{"compound": "lone tantalum adatom on suspended monolayer 1H-WSe2 with a tungsten monovacancy", "method": "HSE06+rVV10 on r²SCAN+rVV10 geometries", "remark": "the same calculation in r2SCAN+rVV10 missed its lab check", "E_sheet + E_free atom − E_sheet+atom at the most stable site [eV]": 15.20, "energy relative to an adatom on the pristine sheet at its deepest site [eV]": -13.35}
{"compound": "amorphous ZrO2 capacitor with TiN(001) electrodes and 5.2 excess O atoms per nm²", "system": "added O atom (bonded to 2 Ti at 1.86 to 2.08 Å and 1 Zr at 1.99 Å; 1.7 Å into the amorphous ZrO2 from the electrode's outer plane) at interstitial O (1.7 Å into the amorphous ZrO2 from the electrode's outer plane) in a stack", "method": "PBEsol ΔSCF on r²SCAN geometries", "remark": "atoms' shifts narrowly missed their lab check; one small model of the interface; includes a wider rearrangement of the stack; atoms move off their sites; the oxide's binding energies are probably too high", "O 1s binding energy relative to the Fermi level, calibrated to one measured line [eV]": 529.75}
{"compound": "h-BN", "system": "W interstitial defect", "method": "DFT-HSE06", "remark": "a lower state may be missing; this method missed its lab check on levels", "emission FWHM at 300 K for hole capture in charge state 0 [eV]": 0.47}
{"compound": "reaction H3PO4 + Si(OH)(OSiH3)2(NHSiH3) → Si(OH)(OSiH3)(NHSiH3)(OP(O)(OH)2) + SiH3(OH) in aqueous solution", "system": "undissociated molecules at 1 mol/L in pure water, no explicit solvent", "method": "ωB97M-V/C-PCM//B3LYP-D4", "remark": "checked against only a few measurements", "ΔG_rxn at 25 °C [kJ mol⁻¹]": 12.6}
{"compound": "in-layer molybdenum interstitial in freestanding single-layer 2H-MoS2 biaxially compressed by 2%", "method": "dielectric-dependent range-separated hybrid r²SCAN", "ground-state charge for electron chemical potential at midgap [e]": 0.00, "most positive stable charge state [e]": 1, "smallest stable q (signed) [e]": -1}
{"compound": "rearranged NH2/NH-terminated amorphous Si3N4 after adsorption of 1.7 HCl/nm²", "system": "reaction HCl(g) → HCl(surface, split or whole), 1.16 nm² cell", "method": "HSE06//r²SCAN+rVV10", "remark": "not checked against measurements; a rebuilt layer, which a real surface needn't reach; its edge-sharing tetrahedra may be unusually reactive; one patch of a glass that a learned potential made", "mean differential reaction energy over the range from zero to this coverage [eV]": -1.58, "coverage-averaged reaction energy, 0.9 nm⁻² → this coverage [eV]": -1.19}
{"compound": "the gas-phase dissociative electron attachment e⁻ + SnH2(NMe2)2 → SnH(NMe2)2⁻ + H", "method": "r²SCAN-D4//ωB97X-D3(BJ)", "remark": "not checked against measurements", "thermochemical reaction threshold ΔE(0 K) [eV]": 0.80}
{"compound": "(-111) crystal plane of beta-phase ZrF4, as a surface", "system": "reaction Zr(TMEDA)* + 4 F* → Zr vacancy + ZrF4(TMEDA)(g) (TMEDA = tetramethylethylenediamine) at a top Zr atom (originally bonded to 6 F), 1.80 nm² cell", "method": "r²SCAN+rVV10", "remark": "not checked against measurements", "etch product desorption energy [eV]": 2.51}
{"compound": "amorphous SiBCN with 8 at.% H (Si28B24N54C8H10 model)", "system": "reaction B-C + H2 → B-H + H-C of one molecule with one B-C bond, at one 1.42 Å bond picked for a low product, with the attacked B bonded to 1 N and 1 C, and the leaving C to 1 B and 2 Si at angles of 117° and 125° to the bond", "method": "transition-state theory on r²SCAN+rVV10", "remark": "not checked against measurements; the glass is a bond-switching model; other bonds change too; this glass's gap and easiest reactions may be those of defects; may be several orders of magnitude too high; the attacked bond doesn't fully break; no tunnelling or back reaction", "lg k at 25 °C (rate constant k in s⁻¹, reactant molecule already beside the bond)": -13.8, "log10 per-bond rate (s⁻¹, equilibrated with 1 bar of gas, 25 °C)": -15.2}
{"compound": "hydroxylated wurtzite ZnO(0001), with 5.6 bridging OH per nm²", "system": "surface Zn atom (bonded to 3 O, and to S of the adsorbate; 1.3 Å below the adsorbate-free surface's top heavy atom; one of 2 alike) beside the adsorbed product of the step OH* + EtSH → SEt* + H2O, coverage 0.92 per nm²", "method": "r²SCAN ΔSCF on r²SCAN+rVV10 geometries", "remark": "its lab check passed, but had no case like this; the slab has an unscreened polarization field; the product may have lower forms", "Zn 2p3/2 final-state shift vs. the substrate line [eV]": -0.15}
{"compound": "slab model of the tetragonal HfO2 (101) surface (P42/nmc, free-standing, 6 cation layers)", "system": "indexed on a 3.6 × 3.6 × 5.2 Å cell, bare, doped with 1 Be for Hf and 1 O vacancy per 45 Å² cell, dopants in the middle layers", "method": "one-shot HSE06 on r²SCAN+rVV10 orbitals and geometries", "remark": "not checked against measurements; the doped film is only metastable; the k-mesh can miss a band edge", "IP (surface with the higher vacuum level) [eV]": 7.90, "IP (surface with the lower vacuum level) [eV]": 7.52, "electron affinity (E_vac − EC), higher-E_vac face [eV]": 2.41, "electron affinity χ at the face with the lower vacuum level [eV]": 2.03, "calculated energy gap (counting any surface states) [eV]": 5.49}
{"compound": "gas-phase dissociative electron attachment e⁻ + WMe → W + CH3⁻", "method": "CCSD(T)//ωB97X-D3(BJ)", "remark": "not checked against measurements; a ground state's spin is unsure", "thermochemical reaction threshold ΔE(0 K) [eV]": 2.54}